{"compound": "BiKS₂", "space_group": "R3̄m, No. 166", "system": "nitrogen substituting for sulfur", "method": "r2SCAN+rVV10 with HSE06 band edges", "remark": "further charges may be stable", "number of singly occupied orbitals in the +3 charge state": 2, "number of singly occupied orbitals in the -1 charge state": 0.00}